First-principles data

formula  space group  case  method  remark  true stress at the first instability (by a soft phonon) [GPa]  engineering mean linear strain at the first instability [%]
RuSi  Pm-3m  triaxial tension, σ_1 = σ_2 = σ_3  DFT-r2SCAN  not checked against measurements; approximate; only a few wavevectors were tested  31.7  5.9